Compound, Functional, Remark, Thermochemical threshold E_th(0 K) [eV]
gas-phase electron-impact dissociative ionization e + SF3Cl → SF3⁺ + Cl + 2e, r2SCAN-D4//ωB97X-D3(BJ), not checked against measurements, 10.88